Computed values

crystal, symmetry, system, theory, remark, "transverse orbital magnetoresistance Δρ/ρ (averaged over three axes, with field times mean free path at 100 T nm) [%]", "transverse orbital magnetoresistance Δρ/ρ (averaged over three axes, with field times mean free path at 1000 T nm) [%]", "longitudinal orbital magnetoresistance Δρ/ρ (averaged over three axes, with field times mean free path at 100 T nm) [%]", "longitudinal orbital magnetoresistance Δρ/ρ (averaged over three axes, with field times mean free path at 1000 T nm) [%]"
Ti3Pt5, "Ibam, #72", "r2SCAN-relaxed structure, a < c < b", r2SCAN + Boltzmann transport with a constant mean free path, not checked against measurements, 2.4, 56, 1.3, 21